Simulation summary

crystal, system, theory, remark, result
amorphous In-Zn-O with In:Zn = 2:1, "O atom (neighbours Zn at 1.88 Å (which has 4 O), In at 2.09 Å (5 O), In at 2.13 Å (6 O); 3.49 Å from the defect) at an O vacancy (charge +2; the missing O was bonded to 3 In; nearest metals In at 2.1 Å, In at 2.5 Å, In at 2.8 Å, Zn at 3.0 Å and Zn at 3.3 Å)", LAK ΔSCF on r2SCAN geometries, "not checked against measurements; a learned potential made the glass; includes a lasting rearrangement of the glass; without the cell's charged background, about 0.2 eV higher per unit of positive charge", O 1s BE shift vs. mean O BE of the defect-free film -0.21 eV
layer of SiO2 on top of Si3N4, O atom (bonded to 2 Si at 1.61 to 1.67 Å with an angle of 126°; 2.4 Å from the defect's centre; 0.8 Å into the amorphous Si3N4 from the interface) at a Si dangling bond (backed by two N and one O) with added Br (charge 0; 0.2 Å into the amorphous SiO2 from the interface) in a stack, PBEsol ΔSCF on HSE06 geometries, atoms' shifts narrowly missed their lab check; one small model of the interface; includes this model's interface dipole, "O 1s core-level shift with respect to the mean binding energy in the interior of a-SiO2 without the defect -0.34 eV; O 1s ΔBE (initial-state part, ref. mean BE inside a-SiO2 without the defect) 0.38 eV; final-state contribution to the O 1s core-level shift relative to the mean line inside defect-free amorphous SiO2 -0.72 eV"
amorphous In-Ga-O with In:Ga = 1:5, "O atom (neighbours Ga at 1.87 Å (which has 4 O), Ga at 1.91 Å (3 O), In at 2.20 Å (6 O); 1.95 Å from the defect) at an O vacancy holding one H (charge -1; as H on metal; the missing O was bonded to 3 Ga; nearest metals Ga at 1.6 Å, Ga at 1.8 Å, Ga at 2.5 Å, Ga at 3.4 Å and Ga at 3.6 Å)", LAK ΔSCF on r2SCAN geometries, "not checked against measurements; a learned potential made the glass; metals trap two of the electrons, and in HSE06 such forms are almost never as stable as charge +1; without the cell's charged background, about 0.2 eV higher per unit of positive charge", O 1s BE shift vs. mean O BE of the defect-free film -0.97 eV
a-HfO2/1L-WSe2 heterostructure, O atom (bonded to 3 Hf at 2.02 to 2.11 Å; 2.7 Å from the defect's centre; 4.5 Å into the amorphous HfO2 from the other interface) at interstitial H (charge +1; 6.7 Å into the amorphous HfO2 from the interface) in a stack, HSE06 ΔSCF on HSE06+D3(BJ) geometries, atoms' shifts narrowly missed their lab check; one small model of the interface; includes a wider rearrangement of the stack, "E_B(O 1s, with defect) − E_B(O 1s, same atom without defect) 0.52 eV"